According to r2SCAN+rVV10, a top Zn atom (originally bonded to 4 F and 1 O) carrying 2 dmae (the surface has 2 F fewer; dmae = 2-dimethylaminoethoxide) on fluorine-passivated wurtzite ZnO(10-10) with 11.9 fluorine atoms per nm² (1.34 nm² surface cell) (remark: the surface is metastable, as it has a lower form) has a Bader charge on Zn of 1.37 e, a total ligand charge by Bader partitioning of -1.07 e, an outward displacement Δz of the zinc atom of 0.09 Å, a shortest bond length between the Zn atom and the surface of 1.88 Å and a number of remaining Zn–surface bonds of 2.